DFT results

At the r²SCAN+rVV10 level, a freestanding HfO2 membrane with (-111) faces and 6 cation layers, derived from the monoclinic P21/c polymorph (2 H2O on each face, 2 Y_Hf + 1 V_O per 44 Å² cell, dopants in the subsurface cation layer) (remark: this method missed its lab check) shows a segregation energy relative to the middle of the film (negative = favorable) of -0.206 eV per Y.